According to LAK + Boltzmann transport with a constant mean free path, LaAuAl (space group Pnma) (r2SCAN structure, axes b < c < a) (remark: the same calculation in r2SCAN missed its lab check) has a low-field Hall coefficient R$_{0}$ for H ∥ a at T = 295 K of 1.34 ×10⁻¹⁰ m³/C, an ordinary R$_{H}$ at 295 K (H ∥ b, low-field limit, negative if electron-like) of -0.978 ×10⁻¹⁰ m³/C, a 295 K low-field ordinary Hall coefficient (B along c, electrons negative, holes positive) of 2.90 ×10⁻¹⁰ m³/C and a direction-averaged ordinary low-field Hall coefficient R$_{H}$ at 295 K (negative for electrons) of 1.09 ×10⁻¹⁰ m³/C.
According to LAK + Boltzmann transport with a constant mean free path, Hf1 I3 (space group #193) (crystal structure from r2SCAN) (remark: the same calculation in r2SCAN missed its lab check; without dispersion, so weakly bound layers or chains may lie too far apart; so anisotropic that a polycrystal's value can lie far from the mean) has a low-field Hall coefficient R$_{0}$ for H ∥ a at T = 295 K of -21.8 ×10⁻¹⁰ m³/C, a 295 K low-field ordinary Hall coefficient (B along c, electrons negative, holes positive) of -262 ×10⁻¹⁰ m³/C and a direction-averaged ordinary low-field Hall coefficient R$_{H}$ at 295 K (negative for electrons) of -102 ×10⁻¹⁰ m³/C.